Calculated properties

compound, method, result
"Sb hopping along Si¹⁺-Si³⁺-O at a Si(111)/SiO2 interface, model A (entry 29: Si-Si 2.34 Å, Si-O-Si 136°) at -1.2% strain", PET-MAD (a learned potential), formation energy referenced to the atom in crystalline Si 3.29 eV; energy change ΔE of the diffusion jump 0.0784 eV
"P hopping along Si⁰-Si³⁺-O at a Si(111)/SiO2 interface, model A (entry 13: Si-Si 2.34 Å, Si-O-Si 133°) at -7.0% strain", PET-MAD (a learned potential), formation energy referenced to the atom in crystalline Si 2.56 eV; energy change ΔE of the diffusion jump 2.59 eV
"interfacial Si diffusion step in Si(110)/SiO2 model D with -0.1% strain (route Si²⁺–O–Si³⁺, across #12, θ(Si–O–Si) = 134°)", DFT-HSE06, formation energy referenced to the atom in crystalline Si 3.56 eV; energy change ΔE of the diffusion jump 0.422 eV; migration barrier height ΔE_m 1.30 eV